DFT results

With r2SCAN+rVV10, we obtain for a surface O atom (bonded to Al, and to Si of the adsorbate; level with the adsorbate-free surface's top heavy atom) beside the adsorbed product of the step O-H* + SiMe3(NMe2) → O-SiMe3* + HNMe2 on hydroxylated α-Al2O3(0001), with 5.1 terminal OH and 5.1 bridging OH per nm² (coverage 0.73 per nm²) (remark: the product may have lower forms) an O-Al bond distance of 1.69 Å and a substrate–adsorbate bond distance d(O–Si) of 1.63 Å.